Calculated properties

indium copper oxide (InCu₇O₄) in C2/m, biaxially strained by -3% in the (001) plane by DFT (r2SCAN) -> average volume per atom 14.0 Å3/atom
ordered Sn₀.₂₅Ge₀.₇₅S in Cmmm by PET-OMat-S (machine-learned potential) -> average volume per atom 21.3 Å3/atom